When an In atom (bonded to 5 O; 2.87 Å from the defect) at interstitial H (charge -1; as H on metal; nearest metals In at 2.0 Å, In at 2.0 Å, Zn at 2.8 Å, In at 2.9 Å and In at 3.8 Å) in amorphous In-Zn oxide (In:Zn = 1:1) is calculated with LAK on r2SCAN geometries (remark: such values missed their lab check, which had only other elements; a learned potential made the glass; usually not the lowest form at this charge), the quadrupole coupling constant C_Q of ¹¹⁵In is -138 MHz. When a Ga atom (bonded to 5 O; 3.40 Å from the defect) at an O vacancy holding one H (charge +1; as H on metal; the missing O was bonded to 1 Ga and 2 Zn; nearest metals Zn at 2.1 Å, Ga at 2.2 Å, Zn at 2.5 Å, Zn at 3.3 Å and Ga at 3.8 Å) in low-density a-InGaZnO4 (ρ = 5.53 g/cm³) is calculated with r2SCAN (remark: not checked against measurements; a learned potential made the glass; includes a lasting rearrangement of the glass; without the cell's charged background, about 0.2 eV higher per unit of positive charge; with the core hole its sign may differ), the ΔEB(Ga 1s, initial state) with respect to the pristine-film Ga average is -0.14 eV and the initial-state gallium 1s core-electron binding energy minus that of the same atom without the defect is 0.09 eV. When an O atom (bonded to 2 In and 1 Ga; 3.59 Å from the defect) at an O vacancy holding one H (charge -1; as H on metal; the missing O was bonded to 3 In; nearest metals Ga at 1.6 Å, In at 2.1 Å, In at 2.1 Å, In at 2.2 Å and In at 3.9 Å) in amorphous phase of In-Ga-Zn-O with 10:1:1 cation stoichiometry is calculated with r2SCAN (remark: such values missed their lab check; a learned potential made the glass; it may ionize in a larger cell; metals trap two of the electrons, and in HSE06 such forms are almost never as stable as charge +1), the C_Q (e²qQ/h) of ¹⁷O is 4.48 MHz and the electric field gradient asymmetry parameter is 0.40. We ran one-shot HSE06 on r2SCAN+rVV10 orbitals and geometries on a freestanding (001)-oriented film of θ-phase Al2O3 (C2/m, 7 cation layers thick) (indexed on a 11.8 × 2.9 × 5.6 Å cell, bare) (remark: not checked against measurements; the k-mesh can miss a band edge) and found that its E_vac − E_CBM(bulk) at the surface with the higher vacuum level is 4.46 eV and its EA (bulk band edge, lower-vacuum-level surface) is 2.69 eV. When an isolated neutral Be–Br atom pair (lowest electronic state found, relative to the separate atoms) is calculated with scalar-relativistic ωB97M-V (remark: not checked against measurements), the pair potential V(r) at r = 0.35 Å is 856.6 eV, the pair potential V(r) at r = 0.4 Å is 623.7 eV, the pair potential V(r) at r = 0.45 Å is 455.9 eV, the pair potential V(r) at r = 0.5 Å is 337.0 eV, the pair potential V(r) at r = 0.6 Å is 193.6 eV and the pair potential V(r) at r = 0.7 Å is 119.2 eV. We ran rev-vdW-DF2//r2SCAN+rVV10 on the reaction O-H* + HfCp(OMe)3 → O-Hf(C5H5)(OMe)2* + MeOH (HfCp(OMe)3 = (cyclopentadienyl)trimethoxohafnium) at a full inhibitor layer of bis(dimethylamino)dimethylsilane (bound by SiMe2(NMe2)2 + H* → SiC4H12N* + C2H7N; 1.7 per nm²) on amorphous HfO2 with 6.7 OH per nm² (1.19 nm² cell) (remark: not checked against measurements; includes a rearrangement of the surface; one patch of a glass that a learned potential made) and found that its reaction energy with the products still adsorbed, referenced to the separated reactants is -0.57 eV and its overall reaction energy, separated reactants to separated products is 0.02 eV. We ran rev-vdW-DF2 on the reaction Co(iPr-amd)* → Co* + iPr-amd* on Si-terminated CoSi2(111) (iPr-amd: N,N'-diisopropylacetamidinate) (remark: the saddle has no imaginary mode on a rigid slab) and found that its breaking Co-N bond distance at the TS is 2.51 Å, its transition-state net Bader charge of the adsorbate is -0.87 e and its ZPE correction to the forward barrier is -0.02 eV. When an isolated neutral Mg–La atom pair (lowest electronic state found, the interaction energy over the bare nuclei's repulsion) is calculated with scalar-relativistic r2SCAN (remark: not checked against measurements; r2SCAN's free La atom has a configuration that isn't the lowest in CCSD(T)), the interatomic screening function at 1.5 Å separation is 0.00351, the interatomic screening function at 1.6 Å separation is 0.00265, the interatomic screening function at 1.8 Å separation is 0.00151, the interatomic screening function at 2 Å separation is 0.000869, the interatomic screening function at 2.2 Å separation is 0.000471 and the interatomic screening function at 2.4 Å separation is 0.000192. We ran r2SCAN ΔSCF on r2SCAN+rVV10 geometries on a C atom (bonded to H, N and C; one of 2 alike) of intact adsorbed pyridine on Mo(110) surface with a 1/2 ML (2×1) oxygen overlayer in threefold sites (coverage 0.89 per nm²) (remark: its lab check passed, but had no case like this) and found that its C 1s binding energy (referenced to the Fermi level, calibrated to one measured line) is 285.13 eV. We ran r2SCAN-D4/SMD//B3LYP-D4 with no outer waters on the aqueous complexation reaction [Mn(NH3)5(H2O)]2+ + NH3 = [Mn(NH3)6]2+ + H2O (remark: the same calculation in ωB97M-V/SMD missed its lab check; the method's mean absolute error on like measurements is 8.8 log units) and found that its log K for binding at 25 °C is 1.0. When the third transition state in the aqueous cleavage of the Si-N bond of Si(NH2)2F-NHSiH3 (a cluster model of silicon nitride) by acetic acid (3 further explicit waters, etchant at 1 mol/L, associative path; at this point: 2 H transfers) is calculated with ωB97M-V/SMD//B3LYP-D4, the Si-N Wiberg bond order (bond to the leaving group) is 0.78, the IAO net charge q(Si) of the central atom is 1.81 e and the leaving N atom charge (IAO) is -1.18 e. When a Ga atom (bonded to 6 O; 2.95 Å from the defect) at an O vacancy holding two H (charge +2; as one H on metal and a hydroxyl; the missing O was bonded to 3 Ga; nearest metals Ga at 2.0 Å, Ga at 2.2 Å, Ga at 2.6 Å, Ga at 3.2 Å and Ga at 3.4 Å) in indium gallium oxide (amorphous, 1 In per 5 Ga) is calculated with r2SCAN (remark: not checked against measurements; a learned potential made the glass; without the cell's charged background, about 0.2 eV higher per unit of positive charge; with the core hole its sign may differ), the ΔEB(Ga 1s, initial state) with respect to the pristine-film Ga average is -0.17 eV and the initial-state gallium 1s core-electron binding energy minus that of the same atom without the defect is 0.04 eV. When the ligand transfer F* + SiCl4 → Cl* + SiFCl3, which hands Cl to a top La atom (originally bonded to 9 F; already with 1 Cl in place of as many F) on LaF3(0001) (1.33 nm² cell) is calculated with transition-state theory on r2SCAN+rVV10 (remark: this method missed its lab check on barriers; other bonds change too; the barrier may be largely the molecule's release from another site), the log10 of the rate per empty site in s⁻¹ for gas-phase reactant at 1 Torr crossing the barrier at 150 °C is 2.9, the log10 of the rate per empty site in s⁻¹ for gas-phase reactant at 1 Torr crossing the barrier at 250 °C is 2.6, the log10 of the rate per empty site in s⁻¹ for gas-phase reactant at 1 Torr crossing the barrier at 350 °C is 2.4, the log10 of the surface reaction rate constant in s⁻¹ at 150 °C, from the adsorbed state is 7.1, the log10 of the surface reaction rate constant in s⁻¹ at 250 °C, from the adsorbed state is 8.1 and the log10 of the surface reaction rate constant in s⁻¹ at 350 °C, from the adsorbed state is 8.7. We ran optB88-vdW//r2SCAN+rVV10 on the reaction MoO2Cl2 → MoOCl2* + O* on pristine TiC(100) (1.21 nm² cell) (remark: r2SCAN+rVV10 missed its lab check on barriers; a higher saddle may lie on the way) and found that its energy barrier with respect to the adsorbed state is 1.77 eV and its energy of the transition state with respect to the separated reactants is -1.62 eV. When dissociative electron ionization of gaseous Zn(NiPr2) to rearranged NiPr2⁺ + Zn + 2e⁻ is calculated with B2GP-PLYP-D3(BJ)//ωB97X-D3(BJ) (remark: not checked against measurements), the thermochemical onset at 0 K is 5.61 eV. We ran optB86b-vdW on r2SCAN geometries on Co solute in Nb (space group Im-3m, #229) (remark: the same calculation in r2SCAN missed its lab check) and found that its Q_int (equilibrium, from the most stable site) is 2.14 eV. We ran rev-vdW-DF2 on solid Ga(C14H26N3)(Me)2 (C14H26N3 has SMILES CC(C)(C)NCc1ccc(CNC(C)(C)C)[n-]1) (molecular crystal, space group P-1, 2 formula units per primitive cell, hypothetical packing copied from the Al analogue) (remark: this method missed its lab check on differences between like compounds; this functional's sublimation energies depend on the pseudopotentials) and found that its static-lattice sublimation energy is 137.6 kJ/mol, its ΔH_sub(298 K) estimated as ΔE_static − 2RT is 132.6 kJ/mol, its cohesive energy of the crystal relative to unrelaxed molecules is 147.1 kJ/mol and its monomer relaxation energy E(optimized) − E(crystal geometry) is -9.5 kJ/mol. We ran r2SCAN+rVV10 on the etch step (*Si)2(*SiF)CF + HF(g) → (*Si)2CHF + *SiF2 (HF breaking the C-Si dimer bond; C in place of the reacting Si atom) on Si(100)-(2×1), with one F on each dimer atom (1.18 nm² cell) and found that its change in supercell dipole along the outward surface normal, from the pre-reaction surface to the post-reaction surface free of gaseous products is 0.08 e Å. We ran ωB97M-V//ωB97X-D3(BJ) on the gas-phase dissociation Pb(OH)2⁻ → Pb(OH)⁻ + OH (remark: not checked against measurements) and found that its D(0 K) is 3.37 eV. When YCu2Ge2 (space group I4/mmm) (r2SCAN structure) is calculated with PBEsol + Boltzmann transport with a constant mean free path (remark: not checked against measurements), the transverse orbital magnetoresistance Δρ/ρ at Bλ = 100 T nm (averaged over three axes) is 0.91 %, the transverse orbital magnetoresistance Δρ/ρ at Bλ = 1000 T nm (averaged over three axes) is 26 %, the longitudinal orbital MR ratio [ρ(B) − ρ(0)]/ρ(0) at Bℓ = 100 T nm, three-axis mean is 0.69 % and the longitudinal orbital MR ratio [ρ(B) − ρ(0)]/ρ(0) at Bℓ = 1000 T nm, three-axis mean is 20 %. We ran r2SCAN on an O atom (bonded to 2 Ga and 1 Zn; 3.40 Å from the defect) at an O vacancy holding one H (charge -1; as H on metal; the missing O was bonded to 1 Ga and 3 Zn; nearest metals Zn at 1.4 Å, Zn at 1.4 Å, Zn at 1.6 Å, Zn at 3.4 Å and Zn at 3.4 Å) in amorphous In-Ga-Zn oxide (In:Ga:Zn = 1:3:6) (remark: such values missed their lab check; a learned potential made the glass; metals trap two of the electrons, and in HSE06 such forms are almost never as stable as charge +1) and found that its C_Q (e²qQ/h) of ¹⁷O is 5.07 MHz and its electric field gradient asymmetry parameter is 0.12. We ran B2GP-PLYP-D3(BJ)//ωB97X-D3(BJ) on the gas-phase dissociative ionization e⁻ + Mo(CO)4(PF3) → Mo(CO)3(PF3) + CO⁺ + 2 e⁻ (remark: not checked against measurements) and found that its thermochemical onset at 0 K is 15.76 eV. When a vacuum-separated Hf0.5Zr0.5O2 (001) slab containing 6 cation planes and constructed from the non-centrosymmetric orthorhombic structure (space group Pca2_1) (polar axis c, Hf and Zr in alternate planes, with 1 × (O replaced by N on the positive face and O replaced by F on the negative face) per 26 Å² cell) is calculated with r2SCAN+rVV10 (remark: not checked against measurements), the expansion (+) or contraction (−) of the 1–2 cation layer spacing relative to bulk (numbering starts at the face the polarization points toward) is -12.9 %, the expansion (+) or contraction (−) of the 2–3 cation layer spacing relative to bulk (numbering starts at the face the polarization points toward) is 1.5 %, the expansion (+) or contraction (−) of the 3–4 cation layer spacing relative to bulk (numbering starts at the face the polarization points toward) is -0.9 %, the expansion (+) or contraction (−) of the 4–5 cation layer spacing relative to bulk (numbering starts at the face the polarization points toward) is 0.5 % and the expansion (+) or contraction (−) of the 5–6 cation layer spacing relative to bulk (numbering starts at the face the polarization points toward) is -1.0 %. When a surface Co atom (bonded to H and 9 Co; level with the adsorbate-free surface's top heavy atom; one of 3 alike) beside reacted HCl (split into Cl (on Co) and H (on Co)) on adsorbate-free Co(0001) (coverage 1.19 per nm²) is calculated with RPBE ΔSCF on r2SCAN+rVV10 geometries (remark: other products may be lower; about the mean of a spin-split line), the ΔBE(Co 2p3/2) vs. the substrate peak is -0.11 eV. When the reaction Ru(EtCp)2 → C14H17Ru* + H* (by C-H scission; Ru(EtCp)2 = bis(ethylcyclopentadienyl)ruthenium) at a full inhibitor layer of 2,2,6,6-tetramethyl-3,5-heptanedione (enol) (bound by Hthd → C11H19O2* + ½ H2; 1.9 per nm²) on clean ruthenium (0001) surface (1.57 nm² cell) is calculated with rev-vdW-DF2//r2SCAN+rVV10 (remark: not checked against measurements), the reaction energy with the products still adsorbed, referenced to the separated reactants is 1.26 eV. We ran r2SCAN+rVV10 on N adatom on a bare Al(111) slab (coverage 0.91 per nm²) and found that its min. d(N–Al), adsorbate N to surface Al is 1.83 Å. When SiGe (F-43m) with N on 3.7% of the Si sites (8.7×10²⁰ cm⁻³) (ordered alloy, periodic array of neutral dopants, at the undoped r2SCAN lattice, no spin-orbit coupling) is calculated with TASK on r2SCAN geometries (remark: not checked against measurements), the EV(doped) − EV(undoped) with the host cores aligned is -0.055 eV, the spectral weight retained by the valence band edge is 94 %, the fraction of the valence band edge state on nitrogen is 1.8 %, the ΔEC on doping (host-core aligned) is -0.031 eV, the spectral weight retained by the conduction band edge is 91 % and the N share of the CB edge is 4.1 %. When a Ga atom (bonded to 4 O at 1.81 to 1.89 Å) in amorphous phase of In-Ga-Zn-O with 4:2:3 cation stoichiometry (defect-free, quenched sample 4) is calculated with LAK on r2SCAN geometries (remark: such values missed their lab check; a learned potential made the glass), the C_Q(⁷¹Ga) is -18.9 MHz. When the gas-phase dissociation PdCp(NH2)⁺ → PdCp + NH2⁺ is calculated with ωB97M-V//ωB97X-D3(BJ) (remark: not checked against measurements; a structure keeps a stray imaginary mode), the D(0 K) is 6.04 eV. We ran PBEsol on HSE06 geometries on the (F_C–Vac_Si) defect complex in 4H-SiC (4H polytype, charge +2, spin 3/2, on the hexagonal site of Si and the quasi-cubic site of C, about Cs symmetry, nucleus: Si with 4 C at 1.85 to 1.90 Å, 1.85 Å from the atom with the most spin, mean of 2 alike, the higher in isotropic coupling's size of 2 such) (remark: a state with opposed spins is lower; not HSE06's ground state) and found that its N↑ − N↓ in the atom's Voronoi cell is 0.015 electrons. We ran harmonic transition-state theory on RPBE//rev-vdW-DF2 on H loss from adsorbed cyclopentadienyl to give cyclo[CCHCHCHCH]* and H* on Si-terminated NbSi2(10-12) (remark: the surface itself rearranges) and found that its base-10 logarithm of the per-site reverse rate constant in s⁻¹ at 300 °C and unit coverages is 5.2. We ran HSE06 + Boltzmann transport with a constant mean free path on Pd5CdAs (space group P4/mmm, #123) (r2SCAN structure) (remark: the same calculation in r2SCAN missed its lab check; a component's sign depends on the scattering that is assumed) and found that its low-field ordinary Hall constant at 295 K for a field applied along the a direction (positive if hole-like) is 3.65 ×10⁻¹⁰ m³/C, its normal Hall coefficient at 295 K in a weak magnetic field parallel to c (negative for n-type conduction) is 0.389 ×10⁻¹⁰ m³/C and its orientationally averaged weak-field ordinary Hall coefficient at 295 K is 2.56 ×10⁻¹⁰ m³/C.